Computed values

LDA predicts that VNi3 [P63/mmc] (remark: doubtful: it includes the strain energy of another functional's geometry) has a formation enthalpy of -0.3 eV/atom.